First-principles data

Crystal, Symmetry, Theory, Result
tetragonal SrAgSi3, #107, r2SCAN meta-GGA, worst-axis resistivity scaling figure of merit ρ_0 × λ 54.1 ×10⁻¹⁶ Ω m²
tetragonal CaPb4Te5, #139, r²SCAN shifted to the HSE06 gap + SOC, refractive index at 589 nm (E ⊥ c) 4.51; refractive index at 589 nm for light polarized along c 5.06
monoclinic PdIn3Sn, #12, r2SCAN meta-GGA, atomic volume 24 Å³/atom
TlAg2MnCl6, P1, r2SCAN meta-GGA, mean Mn spin moment together with the spin it induces in its surroundings 4.02 Bohr magnetons
EuPo, Fm-3m, r²SCAN+rVV10, mean Bader charge on europium atoms 1.36 e; mean Bader charge on polonium atoms -1.36 e
rhombohedral CaAu4InGa2, #166, r2SCAN meta-GGA, N(E_F) including spin-orbit coupling 0.37 per eV per atom
orthorhombic Fe3Ni3Pd2, #47, r2SCAN meta-GGA, partial DOS of Fe 3d states at E_F per eV and Fe atom 0.56; partial DOS of Ni 3d states at E_F per eV and Ni atom 0.46; partial DOS of Pd 4d states at E_F per eV and Pd atom 0.18
tetragonal Pu2O2Te, #139, r2SCAN meta-GGA, magnetic moment per atom 2.0 μB per atom